DFT results

HSEsol predicts that the neutral S vacancy (site 1 of 2) in In3TeSeS (P3m1) (36-atom host supercell) has a calculated widest band gap in the vicinity of the Fermi level of 0.594 eV and a calculated highest occupied to lowest unoccupied eigenvalue gap of 0.594 eV.
HSE06 hybrid DFT predicts that a neutral S antisite on the Sb site (site 2 of 2) in a sheet of diantimony trisulfide (30-atom host supercell) has a calculated widest band gap in the vicinity of the Fermi level of 0.659 eV.
Experiment gives undoped Rh2O3 (I, R-3c) a band gap of 1.4 eV. vdW-DF3-opt1 predicts that Se substituting for O (site 1 of 2) in Rh2O3 (Pbcn) (1 in 24) has a calculated widest band gap in the vicinity of the Fermi level of 0.450 eV and a calculated highest occupied to lowest unoccupied eigenvalue gap of 0.450 eV.
When undoped MgSiN2 (Pna21) is measured, the band gap is 5.6 eV (X-ray emission and absorption). DFT (PBEsol) gives Mo substituting for Si in orthorhombic MgSiN2 (Pna21) (1 in 8) a calculated widest band gap in the vicinity of the Fermi level of 2.184 eV and a calculated highest occupied to lowest unoccupied eigenvalue gap of 0.547 eV.
HSE06 hybrid DFT gives a neutral O self-interstitial in monazite-type anhydrous calcium sulfate (24-atom host supercell) a calculated widest band gap in the vicinity of the Fermi level of 7.366 eV and a calculated highest occupied to lowest unoccupied eigenvalue gap of 7.366 eV.
HSE06 hybrid DFT predicts that a neutral Zn antisite on the Cd site in Zn2CdMgO4 (I-4) (32-atom host supercell) has a calculated widest band gap in the vicinity of the Fermi level of 2.552 eV and a calculated highest occupied to lowest unoccupied eigenvalue gap of 2.552 eV.
HSE03 predicts that a neutral Zr vacancy (site 2 of 2) in Zn3Al2Zr3N8 (Cm) (32-atom cell) has a calculated widest band gap in the vicinity of the Fermi level of 0.859 eV, a calculated highest occupied to lowest unoccupied eigenvalue gap of 0.000 eV, a total spin magnetic moment of the cell of 4 μ_B and a largest atomic spin magnetic moment of 0.886 μ_B.
In the lab, undoped AlSb (zincblende, F-43m) shows a band gap of 1.6 eV (0 K). HSE06 hybrid DFT predicts that a Nb-on-Al substitution in B3 aluminium antimonide (substitution level 1/16) has a calculated widest band gap in the vicinity of the Fermi level of 1.531 eV, a calculated highest occupied to lowest unoccupied eigenvalue gap of 1.531 eV, a total spin magnetic moment of the cell of 2 μ_B and a largest atomic spin magnetic moment of 1.545 μ_B.